DFT results

r²SCAN gives K2MgNpO6 in Fm-3m an imaginary dielectric function ε_2 (interband only) at 0.5 eV of 21, an imaginary dielectric function ε_2 (interband only) at 0.75 eV of 7.3, an imaginary dielectric function ε_2 (interband only) at 1 eV of 1.5, an imaginary dielectric function ε_2 (interband only) at 1.25 eV of 0.71, an imaginary dielectric function ε_2 (interband only) at 1.5 eV of 0.02 and an imaginary dielectric function ε_2 (interband only) at 2 eV of 1.9.
r²SCAN predicts that Na3Mg2NpS6 in C2/m has a hole effective mass along a of 2.6 m₀ and an effective hole mass parallel to b of 20 m₀.
r²SCAN gives W2MnB2 in P4/mbm a magnitude of the Mn spin magnetic moment with spin-orbit coupling of 2.42 μ_B.
r²SCAN gives hexagonal ZrP in P63/mmc a 4d orbital population per Zr atom (occupied states) of 3.1, a centre of gravity of the occupied Zr 4d states with respect to the Fermi energy of -3.23 eV, a 3p orbital population per P atom (occupied states) of 3.8 and a centre of gravity of the occupied P 3p states with respect to the Fermi energy of -3.83 eV.